formula & symmetry & system & theory & tensile surface stress averaged over directions [N/m] \\
\hline
monoclinic Eu3Al2As4 & No. 15 & (110) slab, Eu-terminated, with As beneath & r2SCAN+rVV10 & 0.3 \\
tetragonal BaCuSeF & No. 129 & (100) slab, BaCuSeF-terminated, with BaCuSeF beneath & r²SCAN & 0.0 \\
monoclinic Ca5SnTe6 & No. 12 & (131) slab, Ca5SnTe6-terminated, with Ca5SnTe6 beneath & r2SCAN+rVV10 & 0.6 \\
TaPt3 & Pmmn & (001) surface, ending in 2 Pt over TaPt & r²SCAN & 2.9 \\
Y2Rh3Pt & R-3m & (01-12) surface, ending in half a plane of Rh over Y & r²SCAN & 2.1 \\
rhombohedral ordered Hf0.25Zr0.75N & No. 166 & (0001) slab, terminated by a half-occupied layer of Hf, with N beneath & r²SCAN & 0.3 \\
cubic Mg4Ir7As6 & No. 229 & (100) slab, terminated by a half-occupied layer of Mg4Ir2, with As beneath & r²SCAN & 2.2 \\
monoclinic ordered SrSn0.5Ge0.5 & No. 11 & (100) slab, Ge-terminated, with Sr beneath & r²SCAN & 0.0 \\
stannite Cu2CdSiTe4 & I-42m & (101) surface, ending in half a plane of Cd over Te & r2SCAN+rVV10 & -0.2 \\
rhombohedral Y4PdAg2Ga & No. 166 & (0001) slab, terminated by a half-occupied layer of Pd, with Y beneath & r²SCAN & 1.0 \\
monoclinic C4H14CdCl4N2 & No. 14 & (001) slab, terminated by H (out of HCl), with Cl (out of HCl) and H beneath & r2SCAN+rVV10 & 0.1 \\
rhombohedral Fe3AlGe & No. 166 & (0001) slab, terminated by a half-occupied layer of Ge, with Fe3Al beneath & r²SCAN & 0.9 \\
orthorhombic SrGa2Te4 & No. 66 & (011) slab, terminated by 2 Te, with SrGa2 beneath & r2SCAN+rVV10 & 0.6 \\
monoclinic CuNbTe2 & No. 11 & (10-2) slab, terminated by Te (out of CuTe), with Cu (out of CuTe) and Nb beneath & r²SCAN & 0.5 \\
epsilon-Fe5Al8 & - & (110) slab, Al-terminated, with Fe3Al2 beneath & r²SCAN & 1.9 \\
orthorhombic YPd & No. 63 & (110) slab, Pd-terminated, with Y beneath & r²SCAN & 0.9 \\
Mg2CrIr5B2 & P4/mbm & (110) surface, ending in half a plane of Cr over MgIr2 & r²SCAN & 2.7 \\
RhGa3 & P42/mnm & (100) surface, ending in half a plane of Ga over 2 Ga and Rh & r²SCAN & 0.7 \\
hexagonal Zr (zirconium) & No. 194 & (10-10) slab, Zr-terminated, with 2 Zr beneath & r²SCAN & 1.4 \\
monoclinic PbBiO(AsO4) & No. 12 & (11-1) slab, Pb-terminated, with O beneath & r²SCAN & 1.3 \\
chromium germanium carbide MAX phase & - & (0001) slab, terminated by a half-occupied layer of Ge, with Cr beneath & r²SCAN & 2.4 \\
orthorhombic TmRuB2 & No. 62 & (101) slab, TmRu-terminated, with Tm beneath & r²SCAN & 2.1 \\
monoclinic Sr2(O2)F2 & No. 12 & (001) slab, F-terminated, with Sr beneath & r²SCAN & 1.3 \\
monoclinic Ag2HgGeTe2S2 & No. 5 & (100) slab, Ag-terminated, with Te beneath & r2SCAN+rVV10 & 0.1 \\
orthorhombic YCoGe & No. 62 & (001) slab, Y-terminated, with Ge beneath & r²SCAN & 0.4 \\
Sn3As2Se6 & P-3 & (0001) surface, ending in half a plane of Sn over As & r2SCAN+rVV10 & 0.5 \\
orthorhombic BaLaSi2 & No. 63 & (010) slab, Ba-terminated, with 2 Si beneath & r²SCAN & 0.8 \\
orthorhombic LaOs2B2 & No. 70 & (001) slab, Os-terminated, with LaB2 beneath & r²SCAN & 0.9 \\
tetragonal DyRh2Ge2 & No. 139 & (001) slab, terminated by a half-occupied layer of Dy, with Ge beneath & r²SCAN & 0.4 \\
tetragonal Pd2Ag & No. 139 & (103) slab, Pd2Ag-terminated, with Pd2Ag beneath & r²SCAN & 2.0 \\
Fe3Co & Cmcm & (010) surface, ending in Fe3Co over Fe3Co & r²SCAN & 2.1 \\
Ag2F5 & P-1 & (10-2) surface, ending in F over F and F & r²SCAN & 0.5 \\